Simulation summary

Calculations on CaNi₂Si₂ (space group I4/mmm, No. 139) with r²SCAN yield a cell volume per atom of 15.1 Å3/atom.